First-principles data

* intermetallic Y₂NiCu in P2₁/m: GGA-PBEsol volume per atom 20.0 Å^3/atom
* Sn₂GePb in I4̄2d, +1.5% [001] uniaxial strain: GGA-PBEsol volume per atom 32.9 Å^3/atom
* TiClI3 in P63mc: HSE06+D3 (remark: doubtful: two programs disagree under rev-vdW-DF2) volume per atom 44.9 Å^3/atom
* scandium germanide Sc₅Ge₃ in P6₃/mcm: r2SCAN meta-GGA volume per atom 20.1 Å^3/atom